r²SCAN run on H3K2Na (P-3m1) finished: r²SCAN bandgap excluding SOC = 3.88 eV